TaMoFe₄ [No. 216] / PBEsol+DMFT / largest lasting moment of a d shell in the paramagnet 0.624 μB / largest instantaneous moment of a d shell 1.896 μB
Ti₂AlC MAX phase [No. 194] / PBEsol+DMFT / largest lasting moment of a d shell in the paramagnet 0.060 μB / largest instantaneous moment of a d shell 1.558 μB
NbVAl₆ [No. 123], W incorporated on the vanadium sublattice (W_V), 1 out of 4 / PBEsol+DMFT / largest lasting moment of a d shell in the paramagnet 0.153 μB / largest instantaneous moment of a d shell 1.842 μB
MnI₂O₆ [No. 4], N incorporated on the O sublattice (N_O) (site 6 of 6), x_N = 4.17% / PBEsol+DMFT (remark: not the ground state) / largest lasting moment of a d shell in the paramagnet 4.815 μB / largest instantaneous moment of a d shell 4.834 μB